Se1 Te2 [P6_3mc, hexagonal] | r2SCAN+D3(BJ) (remark: without LO-TO splitting) | maximum zone-center phonon frequency (no LO-TO splitting): 204 cm^-1
Al2 Ga2 In3 P7 [R3m, rhombohedral] | PET-OMAD-S+D3(BJ) (machine-learned potential) (remark: without LO-TO splitting) | maximum zone-center phonon frequency (no LO-TO splitting): 459 cm^-1
K2AuBr2Cl2 [Cmmm], -0.5% biaxial strain in the (001) plane | PBEsol (remark: without LO-TO splitting) | maximum zone-center phonon frequency (no LO-TO splitting): 268 cm^-1
Ir1 K1 S2 [R3m, rhombohedral], uniaxially strained by +3% along [0001] | LDA (remark: without LO-TO splitting) | maximum zone-center phonon frequency (no LO-TO splitting): 360 cm^-1
O2 Sc2 Se1 [P-3m1, trigonal], uniaxially strained by -2% along [0001] | r2SCAN (remark: without LO-TO splitting) | maximum zone-center phonon frequency (no LO-TO splitting): 520 cm^-1
Al1 As2 B1 [P-4m2, tetragonal], (001) biaxial strain, ε = +0.5% | r2SCAN (remark: without LO-TO splitting) | maximum zone-center phonon frequency (no LO-TO splitting): 608 cm^-1
Al1 Sb1 Se3 [C2/m, monoclinic] | MACE-MPA-0+D3(BJ) (machine-learned potential) (remark: without LO-TO splitting) | maximum zone-center phonon frequency (no LO-TO splitting): 336 cm^-1
Br3 Cs2 K1 [P-3m1, trigonal] | PBEsol (remark: without LO-TO splitting) | maximum zone-center phonon frequency (no LO-TO splitting): 124 cm^-1
Li3BrICl [Cc], -0.75% biaxial strain in the (100) plane | PBEsol (remark: without LO-TO splitting) | maximum zone-center phonon frequency (no LO-TO splitting): 374 cm^-1
B1 Rh3 Zr1 [Pm-3m, cubic] | MACE-MPA-0 (machine-learned potential) (remark: without LO-TO splitting) | maximum zone-center phonon frequency (no LO-TO splitting): 555 cm^-1
As1 Au1 Te1 [Cm, monoclinic] | r2SCAN+D3(BJ) (remark: without LO-TO splitting) | maximum zone-center phonon frequency (no LO-TO splitting): 219 cm^-1
Se2 Te2 V1 W1 [P3m1, trigonal] | r2SCAN+rVV10 (remark: without LO-TO splitting) | maximum zone-center phonon frequency (no LO-TO splitting): 335 cm^-1
CdZn4SeTe4 [R3m], +1.2% biaxial strain in the (10-10) plane | PET-MAD-S 1.6 (machine-learned potential) (remark: without LO-TO splitting) | maximum zone-center phonon frequency (no LO-TO splitting): 216 cm^-1
C15 TiCo2 [Fd-3m, cubic] | PBEsol (remark: without LO-TO splitting) | maximum zone-center phonon frequency (no LO-TO splitting): 393 cm^-1
Bi1 O4 Y1 [C2/c, monoclinic] | r2SCAN (remark: without LO-TO splitting) | maximum zone-center phonon frequency (no LO-TO splitting): 641 cm^-1
titanium ditelluride (TiTe2) [P6_3mc, hexagonal], (0001) biaxial strain, ε = +4.5% | HSE06+D3(BJ) (remark: without LO-TO splitting) | maximum zone-center phonon frequency (no LO-TO splitting): 287 cm^-1
L12 Pt3In, uniaxially strained by +2.25% along [111] | PBEsol (remark: without LO-TO splitting) | maximum zone-center phonon frequency (no LO-TO splitting): 186 cm^-1
Ti2CSi [P63/mmc], +1.5% biaxial strain in the (0001) plane | PET-MAD-S 1.6 (machine-learned potential) (remark: without LO-TO splitting) | maximum zone-center phonon frequency (no LO-TO splitting): 585 cm^-1
Bi1 Cu2 La1 O2 Se2 [P4mm, tetragonal], (100) biaxial strain, ε = +1.5% | AM05 (remark: without LO-TO splitting) | maximum zone-center phonon frequency (no LO-TO splitting): 419 cm^-1
silver bismuthate (AgBiO3) [C2/m, monoclinic] | PBEsol (remark: without LO-TO splitting) | maximum zone-center phonon frequency (no LO-TO splitting): 509 cm^-1
Al1 Ba1 Cd1 Pt2 [I-4m2, tetragonal] | r2SCAN (remark: without LO-TO splitting) | maximum zone-center phonon frequency (no LO-TO splitting): 215 cm^-1
L12 NiPt3 [Pm-3m] | LDA (remark: without LO-TO splitting) | maximum zone-center phonon frequency (no LO-TO splitting): 218 cm^-1
As2 B3 In1 Sb2 [Amm2, orthorhombic] | HSE12s (remark: without LO-TO splitting) | maximum zone-center phonon frequency (no LO-TO splitting): 633 cm^-1
CaCd2Sb2 [P-3m1], at 4 GPa | PBEsol (remark: without LO-TO splitting) | maximum zone-center phonon frequency (no LO-TO splitting): 184 cm^-1